We ran BEEF-vdW on FeMn [Pmma] (remark: doubtful) and found that its calculated energy band gap is 0.00 eV.
When Bi1 Ir1 O8 Tl2 [Cmmm, #65] is calculated with DFT-PBEsol, the density of states N(E) averaged over approximately E_F ± 0.4 eV is 0.338 states/eV per atom, the near-E_F spin polarization is 16.63 % and the largest on-site spin moment is 0.598 μB.
When Co2 Cu1 Nb1 Ti1 [Pmc2_1, #26] is calculated with DFT-r2SCAN, the a is 2.931 Å, the unit cell dimension b is 6.750 Å, the cell length c is 6.787 Å, the ρ is 7.968 g/cm³ and the mean nearest-neighbour (NN) spacing is 2.436 Å.
We ran optB88-vdW on Cs2 Na2 Se4 Zr1 [C222, #21] and found that its heat of formation is -1.46 eV/atom.
When H5 Na2 Sc1 [P4/mmm, #123] is calculated with DFT-HSE06, the calculated direct band gap is 2.701 eV and the directional harmonic mean hole mass ⟨1/m_h*⟩⁻¹ is 0.877 m₀.
We ran DFT-r2SCAN on As1 Au1 C2 Ti4 [P-6m2, #187] and found that its average volume per atom is 13.6 Å3/atom.
When Cd2 Hg2 Mg1 Se5 [R3m, #160] is calculated with optB88-vdW (remark: doubtful: it includes the strain energy of another functional's geometry), the heat of formation is -0.62 eV/atom.
When Al5 Co2 Ir2 Rh1 [P4/mmm, #123] (using the RhCo2Ni2Al5 cell parameters) is calculated with optB88-vdW, the total magnetic moment per atom is 0.04 Bohr magnetons per atom.
We ran DFT-PBEsol on Al3 Ir4 Ti1 [P4/mmm, #123] and found that its heat of formation is -0.94 eV/atom.
When Cs2AuBi [Cmcm] is calculated with DFT-r2SCAN, the CBM effective mass is 0.23 m₀.
When Al2 Ga1 Pt3 Zr3 [Amm2, #38] is calculated with DFT (LDA) (remark: doubtful: it includes the strain energy of another functional's geometry), the heat of formation is -1.07 eV/atom.
When Ge5Si4C [Imm2] is calculated with BEEF-vdW, the density of states N(E) averaged over approximately E_F ± 0.2 eV is 0.074 states/eV per atom.
We ran HSE06+BSE on ordered Sn0.5Si0.5O2 [P321, #150] and found that its binding energy E_b of the lowest-energy direct exciton is 1.328 eV, its lowest bright exciton energy is 2.776 eV and its index of refraction n at a wavelength of 589 nm accounting for electron-hole attraction is 1.678.
We ran HISS on C1 Cd1 Cr2 [Cm, #8] (↑↑↓ spin order) (remark: doubtful) and found that its largest on-site spin moment is 3.463 μB and its E − E(FM start) is -57.34 meV per Cr atom.
When Mn3ZnGe2 [P6/mmm] is calculated with DFT-HSE06, the total magnetic moment per atom is 1.45 Bohr magnetons per atom.
When B1 K3 P2 [C2/c, #15] is calculated with DFT-PBEsol (remark: doubtful), the CBM effective mass is 0.74 m₀.
We ran PBEsol+DMFT on IrRu4Ag3 [P3m1] and found that its largest long-lived d-shell local moment in the paramagnetic state is 0.114 μB, its maximum instantaneous local moment of a d shell is 1.587 μB and its mass enhancement m*/m is 1.130.
We ran PBEsol0 on Ag1 F6 Ru1 [R-3, #148] (uniaxial [0001] strain of +1.2%) and found that its calculated energy band gap is 3.02 eV.
We ran PET-OMat-S (machine-learned potential) on Hf2 N4 Nb3 [P-3m1, #164] (remark: without LO-TO splitting) and found that its highest-frequency Γ mode without LO–TO splitting is 546 cm⁻¹.
We ran GFN1-xTB (tight binding) on Mo1 S2 Se2 W1 [P-6m2, #187] (remark: doubtful: it relaxed to a cell whose proportions differ from the given one's by over 8%) and found that its CBM effective mass is 0.83 m₀.
We ran SevenNet-l3i5 (machine-learned potential) on Al1 Ba1 Ir1 O6 [P-31c, #163] and found that its isotropic shear modulus μ (Hill approximation) is 34.45 GPa, its VRH-averaged elastic modulus E is 90.57 GPa, its largest normal-mode wavenumber at the simulation cell's Brillouin-zone center is 676.9 cm⁻¹, its total-energy difference E − E(ordered P312) is -0.027 meV per atom, its Poisson's ratio (Voigt–Reuss–Hill average) is 0.314 and its speed of sound (longitudinal, polycrystalline) is 4.736 km s⁻¹.
We ran PET-OMat-S (machine-learned potential) on YIrAl [P-62m] and found that its elastic stiffness c44 is 51.92 GPa, its Poisson's ratio (Voigt–Reuss–Hill average) is 0.364, its speed of sound (longitudinal, polycrystalline) is 4.298 km s⁻¹, its transverse elastic wave velocity in the polycrystal is 1.990 km s⁻¹ and its Debye temperature from elastic constants is 248.9 K.
We ran SevenNet-l3i5 (machine-learned potential) on ZnHg4S2Se3 [I-4m2] and found that its elastic stiffness c44 is 19.92 GPa, its Poisson's ratio (Voigt–Reuss–Hill average) is 0.364, its speed of sound (longitudinal, polycrystalline) is 3.089 km s⁻¹, its transverse elastic wave velocity in the polycrystal is 1.429 km s⁻¹ and its Debye temperature from elastic constants is 158.5 K.
When C6H16O14 [P-1, #2] (-1.5% (001) biaxial strain) is calculated with optB86b-vdW, the calculated energy band gap is 5.04 eV.
When Al4 Hf2 Y1 [I4/mmm, #139] (+0.8% (001) biaxial strain) is calculated with DFT-HSE06, the calculated energy band gap is 0.00 eV.
We ran DFT-HSE06 on orthorhombic BeSiN2 [Pna2_1, #33] (-0.5% (010) biaxial strain) and found that its calculated energy band gap is 6.51 eV.
We ran EAM (force field) on PtAu4Mg4 [I4/mmm] (remark: doubtful: it relaxed to a cell whose proportions differ from the given one's by over 8%; without LO-TO splitting) and found that its highest-frequency Γ mode without LO–TO splitting is 357 cm⁻¹.
We ran DFT-r2SCAN on Co5 Ga2 Mn1 [I4/mmm, #139] and found that its density of states N(E) averaged over approximately E_F ± 0.2 eV is 0.337 states/eV per atom, its near-E_F spin polarization is 19.93 % and its largest on-site spin moment is 3.162 μB.
When NdCN2F [Cmcm] is calculated with DFT-PBEsol, the ρ is 5.483 g/cm³, the mean nearest-neighbour (NN) spacing is 1.689 Å, the a is 3.651 Å, the unit cell dimension b is 8.911 Å, the cell length c is 7.568 Å and the avg. NN distance at the Nd site (9 neighbors) is 2.554 Å.
When As2 Ge1 Te4 [R-3m, #166] (R-3m ordered phase, 20% dissimilar pairs) is calculated with vdW-DF2 (remark: doubtful: it includes the strain energy of another functional's geometry), the configurational energy relative to the ordered R-3m structure containing 40% unlike pairs is -13.78 meV per atom.
We ran DFT-r2SCAN on Pt2 W3 [P6_3/mmc, #194] and found that its density of states N(E) averaged over approximately E_F ± 0.2 eV is 1.058 states/eV per atom.
When LaAgF4 [P4/mmm] is calculated with DFT-HSE06, the calculated energy band gap is 4.87 eV.